Calculated properties

Compound & Space group & Case & Functional & Result & experiment \\
\hline
Al4NP2As & P-4m2 & on the lattice of Ga4NP2As & DFT-r2SCAN & mean distance to the nearest neighbour 2.246 Å; mean distance from the Al site to its 4 nearest neighbours 2.291 Å & - \\
Bi$_{4}$Se$_{3}$O$_{4}$ & Amm2 & - & DFT-HSE06 & mean electron mass 0.43 electron masses & - \\
ordered In$_{0.25}$Ga$_{0.25}$Al$_{0.5}$Sb & I$\bar{4}$ & - & PET-MAD-S 1.6 (machine-learned potential) & volume 30.6 Å³ per atom & - \\
Li2BiSbO4 & P2/m & - & DFT-HSE06 & theoretical smallest direct gap 1.984 eV & - \\
ScAgSe$_{2}$ & P$\bar{3}$m1 & - & DFT-r2SCAN & lattice constant a 3.900 Å; lattice constant c 6.625 Å; density 5.915 g/cm³; mean distance to the nearest neighbour 2.762 Å & ScAgSe2 (orthorhombic, AgErSe2 type, P212121): density 5.33 g/cm³ (X-ray density) \\
ordered GaP$_{0.5}$Sb$_{0.5}$ & R3m & -1.2% uniaxial deformation along [0001] & PET-MAD-S 1.6 (machine-learned potential) & energy relative to the unstrained cell 1.310 meV/atom; uniaxial stress, positive in tension -1.429 GPa & - \\
Ta$_{2}$V$_{2}$CN & Imm2 & - & DFT-r2SCAN & density of states within about 0.2 eV of the Fermi level 0.795 states/eV per atom; Drude plasma energy (mean over directions) 3.099 eV; resistivity times mean free path, ρλ (mean over directions) 12.59 10⁻¹⁶ Ω m² & - \\
BaZn$_{2}$O$_{3}$ & Immm & - & DFT-HSE06 & energy of formation -1.88 eV per atom & - \\